DFT results

[DFT (r2SCAN)] Cu2HgSiTe3Se (Cm): modulus of rigidity = 24 GPa, Young's modulus (Y) = 63 GPa
[DFT (r2SCAN)] TaNb (Cmmm): modulus of rigidity = 49 GPa, Young's modulus (Y) = 136 GPa
[DFT (r2SCAN)] Bi2MgO5 (Pbca): modulus of rigidity = 47 GPa, Young's modulus (Y) = 123 GPa
[r2SCAN+rVV10] LaSr4Te5 (I4/m, no. 87): modulus of rigidity = 25 GPa, Young's modulus (Y) = 61 GPa
[DFT (r2SCAN)] quadruple perovskite Mn4Cu3PrO12 (Im-3, no. 204): modulus of rigidity = 114 GPa, Young's modulus (Y) = 293 GPa
[DFT (r2SCAN)] Fe7PtN2 (P4/mmm): modulus of rigidity = 41 GPa, Young's modulus (Y) = 115 GPa
[DFT (r2SCAN)] BiCuBa (P6_3/mmc, no. 194): modulus of rigidity = 28 GPa, Young's modulus (Y) = 70 GPa
[DFT (r2SCAN)] Pt7Ag4 (C2/m): modulus of rigidity = 55 GPa, Young's modulus (Y) = 150 GPa
[DFT (r2SCAN)] thortveitite-type indium germanate: modulus of rigidity = 54 GPa, Young's modulus (Y) = 144 GPa
[DFT (PBEsol)] Zr3HfN4 (R-3m, no. 166): modulus of rigidity = 163 GPa, Young's modulus (Y) = 408 GPa
[r2SCAN+rVV10] AuSbS (Pnma, no. 62): modulus of rigidity = 9 GPa, Young's modulus (Y) = 26 GPa
[DFT (r2SCAN)] elpasolite cesium sodium bismuth chloride: modulus of rigidity = 11 GPa, Young's modulus (Y) = 29 GPa